DFT results

We ran transition-state theory on ωB97M-V//r²SCAN+rVV10 on the reaction HfCl4 → HfCl4* (between the inhibitors) at a full inhibitor layer of aniline (bound by aniline → aniline*; 3.3 per nm²), less one molecule per cell, on non-crystalline HfO2 with an areal fluorine density of 6.7 atoms nm⁻² (1.19 nm² cell, gas at 10 Pa) (remark: not checked against measurements; a lower path may exist; from a constrained structure, not a true saddle; one patch of a glass that a learned potential made; the slab has a lower form; the top may be a constrained point on the way into the layer; with estimated vibrations) and found that its base-10 logarithm of the unimolecular rate constant from the adsorbed state in s⁻¹ at 250 °C is 6.4.
When the reaction [C4H9S]* + HfCl4 → Cl* + [C4H9S]HfCl3* at a full inhibitor layer of butanethiol (bound by BuSH → C4H9S* + ½ H2; 5.7 per nm²), less one molecule per cell, on (0001)-oriented Ru with a (2×2) superstructure of hcp-bound O (one O per four surface Ru atoms) (1.76 nm² cell, gas at 10 Pa) is calculated with transition-state theory on optB88-vdW//r²SCAN+rVV10 (remark: not checked against measurements; from a constrained structure, not a true saddle; the reference layer relaxed to a lower form; the top may be a constrained point on the way into the layer; with estimated vibrations), the base-10 logarithm of the per-site net rate in s⁻¹ at 150 °C, assuming no competing reactions is -20.1, the base-10 logarithm of the per-site net rate in s⁻¹ at 250 °C, assuming no competing reactions is -16.2 and the base-10 logarithm of the per-site net rate in s⁻¹ at 350 °C, assuming no competing reactions is -13.7.
When the reaction [C4H7O]* + MoF6 → F* + [C4H7O]MoF5* at a full inhibitor layer of butanal (bound by butanal → C4H7O* + ½ H2; 4.0 per nm²) on pristine W(110) (1.48 nm² cell) is calculated with rev-vdW-DF2//r²SCAN+rVV10 (remark: not checked against measurements; the top may be a constrained point on the way into the layer), the apparent barrier (transition state vs. separated reactants) is -0.13 eV.
We ran transition-state theory on ωB97M-V//r²SCAN+rVV10 on the reaction O-H* + MoO2Cl2 → O-MoO2Cl* + HCl at a full inhibitor layer of (dimethylamino)dimethyl(3,3,3-trifluoropropyl)silane (bound by SiMe2(C2H4CF3)(NMe2) + H* → SiC5H10F3* + C2H7N; 2.1 per nm²) on OH-terminated amorphous SiO2 (4.1 OH nm⁻²) (1.45 nm² cell, gas at 10 Pa) (remark: not checked against measurements; an unconfirmed saddle; one patch of a glass that a learned potential made; the slab has a lower form; with estimated vibrations) and found that its base-10 logarithm of the per-site net rate in s⁻¹ at 250 °C, assuming no competing reactions is -4.0, its base-10 logarithm of the per-site net rate in s⁻¹ at 400 °C, assuming no competing reactions is -3.3 and its base-10 logarithm of the per-site net rate in s⁻¹ at 550 °C, assuming no competing reactions is -2.9.